Formula  Space group  Method  Calculated E_g [eV]
hexagonal Mg₃PtZn₃Ge₂  P6̄2m, no. 189  HSE06  0.0